First-principles data

We ran DFT (PBEsol) on Au_5 cluster on β-Si₃N₄(10-10) with 4.5 NH₂ and 4.5 NH groups per nm² (minimum-energy configuration found, non-reacted with the surface) (remark: the same calculation in r2SCAN+rVV10 missed its lab check) and found that its E_form per atom (vs. bulk metal) is 1.15 eV, its mean adsorption energy per atom relative to free atoms (positive = exothermic) is 2.58 eV and its E_frag (3 + 2 atoms, fragments adsorbed) is 0.29 eV.
We ran rev-vdW-DF2 on Ru4 cluster adsorbed on monolayer MoTe₂ (minimum-energy configuration found, non-reacted with the surface) (remark: the same calculation in r2SCAN+rVV10 missed its lab check; rests on an intact structure that is metastable against reacting with the surface) and found that its E_form per atom (vs. bulk metal) is 2.84 eV, its mean adsorption energy per atom relative to free atoms (positive = exothermic) is 4.32 eV and its E_frag (2 + 2 atoms, fragments adsorbed) is 4.08 eV.
When an adsorbed Ni_2 cluster on the clean (001) surface of C54-type TiSi₂ (putative global minimum, including any reaction with the surface) is calculated with r²SCAN+rVV10 (remark: this method missed its lab check; it reacts with the surface, and a lower structure may well be missing; the thin slab distorts; the surface is metastable, as it has a lower form), the E_form per atom (vs. bulk metal) is -0.82 eV and the mean adsorption energy per atom relative to free atoms (positive = exothermic) is 5.67 eV.
When a supported Co2 cluster on low-cristobalite SiO₂(101) covered with OSiMe3 at 2.4 groups/nm² and OH at 2.4 groups/nm² (minimum-energy configuration found, non-reacted with the surface) is calculated with DFT (PBEsol) (remark: the same calculation in r2SCAN+rVV10 missed its lab check; an atom lies within the surface; rests on an intact structure that is metastable against reacting with the surface), the E_form per atom (vs. bulk metal) is 3.64 eV and the mean adsorption energy per atom relative to free atoms (positive = exothermic) is 2.18 eV.
When Nb_3 on Si(111):CH₃, one CH₃ per outermost Si atom (minimum-energy configuration found, non-reacted with the surface) is calculated with r²SCAN+rVV10 (remark: this method missed its lab check; rests on an intact structure that is metastable against reacting with the surface), the E_form per atom (vs. bulk metal) is 3.99 eV and the mean adsorption energy per atom relative to free atoms (positive = exothermic) is 2.77 eV.
When a 4-atom palladium cluster supported on the bare (10-10) surface of wurtzite ZnO (minimum-energy configuration found, non-reacted with the surface) is calculated with r²SCAN+rVV10 (remark: this method missed its lab check; this method wrongly makes the bulk metal magnetic), the E_form per atom (vs. bulk metal) is 1.41 eV.